Simulation summary

compound  system  method  remark  E$_{seg}$ vs. substitutional solute in bulk Al (E$_{seg}$ < 0: segregation favored) [eV]
Cd impurity at the Σ5 (210)[001] symmetric tilt grain boundary in face-centered cubic Al  solute on the Al site 2.0 Å away from the interface plane, boundary area of 0.89 nm² per solute atom  r2SCAN  this method missed its lab check  -0.33